Computed values

Task: estimate the r2SCAN meta-GGA result for neutral antisite Si on the Cu sublattice (Si_Cu) in cubic CuBaSi (space group P2_13) (24 atoms/cell).
Answer: average outward breathing displacement of the defect's nearest neighbours 0.025 angstrom and maximum host-atom displacement 0.075 angstrom

Task: estimate the r2SCAN meta-GGA result for a neutral O vacancy (V_O) (next to 2 Ti and 1 Zr) in tetragonal zirconium titanate (space group I4_1md) (36 atoms/cell).
Answer: average outward breathing displacement of the defect's nearest neighbours 0.345 angstrom and maximum host-atom displacement 0.397 angstrom

Task: estimate the r2SCAN+D3(BJ) result for neutral antisite Bi on the Se sublattice (Bi_Se) (6-fold site) in monoclinic Bi2Sb2Se3Te3 (space group C2/m) (30 atoms/cell).
Answer: average outward breathing displacement of the defect's nearest neighbours 0.064 angstrom and maximum host-atom displacement 0.132 angstrom

Task: estimate the r2SCAN meta-GGA result for neutral antisite As on the Ag sublattice (As_Ag) in tetragonal AgPd3Ca2As4 (space group P-4m2) (40 atoms/cell).
Answer: average outward breathing displacement of the defect's nearest neighbours 0.069 angstrom and maximum host-atom displacement 0.288 angstrom